Compound & Symmetry & Case & Method & Remark & Result \\
\hline
ZnTiN2 & I-42d & +2.25% shear strain between [001] and [100] & PET-OMAD-S (machine-learned potential) & - & energy relative to the unstrained cell 1.281 meV/atom; shear stress 1.604 GPa \\
Ba4Pd4Te3Se & Imm2 & +3% biaxial strain in the (010) plane & r²SCAN & - & energy relative to the unstrained cell 20.75 meV/atom; mean in-plane stress, positive in tension 3.680 GPa \\
ZnPbSn2P3Sb & No. 1 & (100)-plane biaxial strain: -0.5% & r²SCAN & - & energy relative to the unstrained cell 0.191 meV/atom; mean in-plane stress, positive in tension -0.226 GPa \\
Pb2Sb2O4BrCl & No. 38 & under uniaxial strain of +1.6% in the [001] direction, other dimensions fixed & CHGNet 0.3.0 (machine-learned potential) & doubtful: it relaxed to a cell whose proportions differ from the given one's by over 8% & energy relative to the unstrained cell 0.403 meV/atom; uniaxial stress, positive in tension 0.321 GPa \\
SnO2 & No. 61 & +1.5% biaxial strain in (001), no Poisson relaxation & GGA-PBEsol & - & energy relative to the unstrained cell 6.559 meV/atom; mean in-plane stress, positive in tension 5.898 GPa \\
YP5 & No. 11 & under uniaxial strain of +1.6% in the [010] direction, other dimensions fixed & GGA-PBEsol & - & energy relative to the unstrained cell 2.628 meV/atom; uniaxial stress, positive in tension 2.669 GPa \\
RbHS & No. 63 & (001)-plane biaxial strain: +1% & DFT-LDA & - & energy relative to the unstrained cell 0.278 meV/atom; mean in-plane stress, positive in tension 0.241 GPa \\
TiIrRhIn & I-4m2 & -0.5% biaxial strain in the (001) plane & PET-OMAD-S (machine-learned potential) & - & energy relative to the unstrained cell 0.510 meV/atom; mean in-plane stress, positive in tension -1.078 GPa \\
gamma-Ge3N4 & No. 227 & under uniaxial strain of +1% in the [001] direction & GGA-PBEsol & - & energy relative to the unstrained cell 0.867 meV/atom; uniaxial stress, positive in tension 2.792 GPa \\
Li2Hg2PSb & No. 160 & under uniaxial strain of -1.5% in the [1-100] direction & PET-MAD-S 1.6 (machine-learned potential) & - & energy relative to the unstrained cell 0.693 meV/atom; uniaxial stress, positive in tension -0.731 GPa \\
B1 MgSe & - & under uniaxial strain of -1.2% in the [001] direction & PBEsol+D3 & - & energy relative to the unstrained cell 1.322 meV/atom; uniaxial stress, positive in tension -1.763 GPa \\
MgSiO3 ilmenite & - & under uniaxial strain of -0.75% in the [1-100] direction & PET-MAD-S 1.6 (machine-learned potential) & - & energy relative to the unstrained cell 0.596 meV/atom; uniaxial stress, positive in tension -2.932 GPa \\
Ba2Ag2SeTeF2 & No. 99 & (100)-plane biaxial strain: +1.5% & r²SCAN & - & energy relative to the unstrained cell 2.936 meV/atom; mean in-plane stress, positive in tension 1.293 GPa \\
HfO2 & No. 137 & under uniaxial strain of +2% in the [110] direction & PET-OMat-S (machine-learned potential) & - & energy relative to the unstrained cell 5.824 meV/atom; uniaxial stress, positive in tension 8.294 GPa \\
zinc-blende BeSe & - & under +1.12% shear between [001] and [110] & WC & - & energy relative to the unstrained cell 0.441 meV/atom; shear stress 0.741 GPa \\
InSb-I & - & (111)-plane biaxial strain: +4.5% & GGA-PBEsol & - & energy relative to the unstrained cell 34.48 meV/atom; mean in-plane stress, positive in tension 3.232 GPa \\
LaPdSn & No. 189 & under uniaxial strain of +1.5% in the [11-20] direction & CHGNet 0.3.0 (machine-learned potential) & - & energy relative to the unstrained cell 0.299 meV/atom; uniaxial stress, positive in tension 0.290 GPa \\
Sr2MgSb2 & No. 36 & under uniaxial strain of -2.4% in the [001] direction, other dimensions fixed & r²SCAN & - & energy relative to the unstrained cell 2.436 meV/atom; uniaxial stress, positive in tension -0.946 GPa \\
SiSn & No. 51 & (001)-plane biaxial strain: +1.2% & OFR2 & - & energy relative to the unstrained cell 2.782 meV/atom; mean in-plane stress, positive in tension 1.193 GPa \\
Cs2Sr2PBi & P4mm & +3% biaxial strain in the (100) plane, other dimensions held & r²SCAN & - & energy relative to the unstrained cell 9.648 meV/atom; mean in-plane stress, positive in tension 1.066 GPa \\
RbTaF3 & Pm-3m & -1.5% biaxial strain in the (001) plane & r²SCAN+SOC & doubtful & energy relative to the unstrained cell 3.134 meV/atom \\
tetragonal WO3 & No. 130 & under uniaxial strain of +3% in the [110] direction & GGA-PBEsol & - & energy relative to the unstrained cell 8.278 meV/atom; uniaxial stress, positive in tension 8.504 GPa \\
Ca2NI & No. 194 & (10-10)-plane biaxial strain: +2% & DFT-LDA & - & energy relative to the unstrained cell 6.447 meV/atom; mean in-plane stress, positive in tension 2.322 GPa \\
ScGaAl2N4 & No. 8 & under uniaxial strain of -3% in the [001] direction & SevenNet-l3i5+D3(BJ) (machine-learned potential) & - & energy relative to the unstrained cell 6.592 meV/atom; uniaxial stress, positive in tension -5.923 GPa \\
Cu2ZnSiSe2Te2 & No. 42 & under uniaxial strain of -1% in the [001] direction & r²SCAN & - & energy relative to the unstrained cell 0.366 meV/atom; uniaxial stress, positive in tension -0.490 GPa \\
Ruddlesden-Popper Ba2SnO4 & I4/mmm & +4.5% shear strain between [001] and [100] & DFT-LDA & - & energy relative to the unstrained cell 4.816 meV/atom; shear stress 2.154 GPa \\
α-HgS & - & +1.6% biaxial strain in (11-20), no Poisson relaxation & DFT-LDA & - & energy relative to the unstrained cell 2.770 meV/atom; mean in-plane stress, positive in tension 1.214 GPa \\
Cu2HgGeS2Te2 & No. 5 & (010)-plane biaxial strain: -2% & PET-OMat-S (machine-learned potential) & - & energy relative to the unstrained cell 3.813 meV/atom; mean in-plane stress, positive in tension -1.269 GPa \\
chalcopyrite CdSnP2 & I-42d & +1.5% shear strain between [110] and [001] & GGA-PBEsol & - & energy relative to the unstrained cell 0.721 meV/atom; shear stress 0.615 GPa \\
Tl2Au2Se3S & No. 38 & under uniaxial strain of +2.4% in the [010] direction, other dimensions fixed & HSE & - & energy relative to the unstrained cell 1.518 meV/atom; uniaxial stress, positive in tension 0.715 GPa \\
CsScS2 & No. 194 & under uniaxial strain of -4.5% in the [1-100] direction & rVV10 & - & energy relative to the unstrained cell 12.36 meV/atom; uniaxial stress, positive in tension -3.362 GPa \\
Ga3Al2BAs6 & P3m1 & +0.8% biaxial strain in the (0001) plane & GGA-PBEsol & - & energy relative to the unstrained cell 1.374 meV/atom; mean in-plane stress, positive in tension 1.277 GPa \\